At the r2SCAN level, a neutral Sb vacancy (site 1 of 2) in Ga8As5Sb3 (space group Pmm2) (32-atom cell) shows a mean outward displacement of first-shell atoms from the defect site of -0.256 angstrom and a max. displacement of host atoms of 0.721 angstrom.

At the HSE06 level, a neutral O vacancy (2-fold site) in Hg2Sb2O7 (space group Fd-3m) (44-atom cell) shows a mean outward displacement of first-shell atoms from the defect site of -0.016 angstrom and a max. displacement of host atoms of 0.247 angstrom.

At the r2SCAN level, a neutral P vacancy (site 3 of 6) in In6AlP6Sb (space group R3m) (42-atom cell) shows a mean outward displacement of first-shell atoms from the defect site of -0.411 angstrom and a max. displacement of host atoms of 2.137 angstrom.

At the r2SCAN level, a neutral Sr vacancy defect (v_Sr) (site 2 of 2) in tetragonal As5 Au1 Sr8 (space group I-4) (28-atom supercell) shows a mean outward displacement of first-shell atoms from the defect site of -0.035 angstrom and a max. displacement of host atoms of 1.425 angstrom.

At the r2SCAN level, a neutral Li vacancy defect (v_Li) (4-fold site) in monoclinic Br5 Li3 Tl2 (space group C2/m) (30-atom supercell) shows a mean outward displacement of first-shell atoms from the defect site of 0.130 angstrom and a max. displacement of host atoms of 0.215 angstrom.

According to r2SCAN, a neutral Rh vacancy defect (v_Rh) (14-fold site) in trigonal B2 Ge1 La3 Rh9 (space group P-3m1) (30-atom supercell) has a mean outward displacement of first-shell atoms from the defect site of -0.145 angstrom and a max. displacement of host atoms of 0.169 angstrom.

According to PBEsol, a neutral Ti vacancy defect (v_Ti) (8-fold site) in tetragonal Co2 Ir1 Ti3 (space group P4/mmm) (24-atom supercell) has a mean outward displacement of first-shell atoms from the defect site of 0.035 angstrom and a max. displacement of host atoms of 0.103 angstrom.

According to r2SCAN, a neutral N vacancy (site 6 of 6) in Sc3GaAl2N6 (space group Pm) (24-atom cell) has a mean outward displacement of first-shell atoms from the defect site of 0.024 angstrom and a max. displacement of host atoms of 0.133 angstrom.

At the r²SCAN+D3(BJ) level, a neutral S vacancy defect (v_S) (next to 1 H) in triclinic H1 S2 Sb1 (space group P-1) (32-atom supercell) shows a mean outward displacement of first-shell atoms from the defect site of -1.460 angstrom and a max. displacement of host atoms of 1.638 angstrom.

At the r2SCAN level, a neutral Ga vacancy defect (v_Ga) (next to 6 Ga, 4 Hf and 2 Mo) in tetragonal Ga5 Hf2 Mo1 (space group I4/mmm) (32-atom supercell) shows a mean outward displacement of first-shell atoms from the defect site of -0.051 angstrom and a max. displacement of host atoms of 0.132 angstrom.

At the r2SCAN level, neutral Hf on the Fe site (Hf_Fe) in rhombohedral Fe1 Hf2 V3 (space group R-3m) (24-atom supercell) shows a mean outward displacement of first-shell atoms from the defect site of 0.176 angstrom and a max. displacement of host atoms of 0.181 angstrom.

According to r2SCAN, a neutral Ge vacancy defect (v_Ge) (site 8 of 9) in triclinic Ge9 Si2 Sn3 (space group P1) (28-atom supercell) has a mean outward displacement of first-shell atoms from the defect site of -0.403 angstrom and a max. displacement of host atoms of 0.841 angstrom.